Simulation summary

1. Y2PdAs2(11-20) (space group P6_3mc), film thickness 6.4 Å: rMS-RPBEl electron affinity χ 3.6 eV
2. MoFePtNi(100) (space group I-4m2), film thickness 7.2 Å: r²SCAN (remark: doubtful) density of states within about 0.2 eV of the Fermi energy 0.807 states/eV per atom, spin polarization around the Fermi energy -7.06 %, maximum local spin moment 3.215 μ_B
3. Y4HfN5 (space group I4/m): TPSS (remark: doubtful: it includes the strain energy of another functional's geometry) enthalpy of formation -1.9 eV atom⁻¹
4. HgBi2(11-20) (space group P-3m1), film thickness 9.0 Å: r²SCAN E_vac − E_VBM 4.4 eV